compound	symmetry	case	method	remark	result
4H-carborundum	-	substitutional Ga on the Si site paired with substitutional Sc on the Si site, lowest formation energy configuration for each q	DD-r2SCAN	the pair may not be bound; not checked against measurements	algebraically smallest eigenvalue of P_ij, the elastic dipole tensor, in the -2 charge state with E_F at the valence-band edge (positive if the crystal expands) 19.7 eV; middle of the three eigenvalues of the elastic dipole P, charge state q = -2, Fermi level pinned at the VBM, P > 0 for expansion 21.5 eV; P_max(q = -2, E_F = E_VBM), largest eigenvalue of the elastic dipole tensor (positive = expansion) 23.4 eV
α-Al2O3	R-3c	C on Al's site next to Si on Al's site, in its lowest form at each charge	DD-r2SCAN	the supercell may bias an open shell's anisotropy; not checked against measurements	algebraically smallest eigenvalue of P_ij, the elastic dipole tensor, in the +1 charge state with E_F at the valence-band edge (positive if the crystal expands) -16.4 eV; middle of the three eigenvalues of the elastic dipole P, charge state q = +1, Fermi level pinned at the VBM, P > 0 for expansion -16.4 eV; P_max(q = +1, E_F = E_VBM), largest eigenvalue of the elastic dipole tensor (positive = expansion) 8.8 eV
hafnium zirconate	Pc	substitutional F on the O site paired with substitutional La on the Zr site, chemically ordered alloy, most stable configuration at every charge state	hybrid DFT (HSE06)	not checked against measurements	lowest eigenvalue of the elastic dipole tensor in charge state 0 (positive for lattice expansion) 14.9 eV; intermediate eigenvalue of the elastic dipole tensor in charge state 0 (positive for lattice expansion) 16.1 eV; elastic dipole tensor, max. principal value (q = 0, > 0 for expansion) 23.7 eV
wurtzite GaN	P63mc	Sn on Ga's site next to a vacancy of Ga, in its lowest form at each charge	hybrid DFT (HSE06)	not checked against measurements	algebraically smallest eigenvalue of P_ij, the elastic dipole tensor, in the -2 charge state with E_F at the valence-band edge (positive if the crystal expands) 9.3 eV; middle of the three eigenvalues of the elastic dipole P, charge state q = -2, Fermi level pinned at the VBM, P > 0 for expansion 11.4 eV; P_max(q = -2, E_F = E_VBM), largest eigenvalue of the elastic dipole tensor (positive = expansion) 12.5 eV
2H-aluminium nitride	-	substitutional Be on the Al site paired with substitutional C on the N site, lowest formation energy configuration for each q	hybrid DFT (HSE06)	not checked against measurements	lowest eigenvalue of the elastic dipole tensor in charge state 0 (positive for lattice expansion) 0.2 eV; intermediate eigenvalue of the elastic dipole tensor in charge state 0 (positive for lattice expansion) 2.0 eV; elastic dipole tensor, max. principal value (q = 0, > 0 for expansion) 2.0 eV
m-hafnium dioxide	-	substitutional Zr on the Hf site paired with an interstitial Cu atom, lowest formation energy configuration for each q	hybrid DFT (HSE06)	not checked against measurements	algebraically smallest eigenvalue of P_ij, the elastic dipole tensor, in the -1 charge state with E_F at the valence-band edge (positive if the crystal expands) 7.2 eV; middle of the three eigenvalues of the elastic dipole P, charge state q = -1, Fermi level pinned at the VBM, P > 0 for expansion 13.2 eV; P_max(q = -1, E_F = E_VBM), largest eigenvalue of the elastic dipole tensor (positive = expansion) 20.5 eV
cubic BAs	F-43m	interstitial Hf, in the lowest form on its migration path	DFT (r2SCAN)	not checked against measurements	algebraically smallest eigenvalue of P_ij, the elastic dipole tensor, in the +2 charge state with E_F at the valence-band edge (positive if the crystal expands) 21.3 eV; middle of the three eigenvalues of the elastic dipole P, charge state q = +2, Fermi level pinned at the VBM, P > 0 for expansion 26.1 eV; P_max(q = +2, E_F = E_VBM), largest eigenvalue of the elastic dipole tensor (positive = expansion) 26.1 eV
monoclinic gallia	-	substitutional Hf on the Ga site paired with interstitial O, lowest formation energy configuration for each q	hybrid DFT (HSE06)	not checked against measurements	algebraically smallest eigenvalue of P_ij, the elastic dipole tensor, in the -1 charge state with E_F at the valence-band edge (positive if the crystal expands) 16.8 eV; middle of the three eigenvalues of the elastic dipole P, charge state q = -1, Fermi level pinned at the VBM, P > 0 for expansion 22.8 eV; P_max(q = -1, E_F = E_VBM), largest eigenvalue of the elastic dipole tensor (positive = expansion) 23.5 eV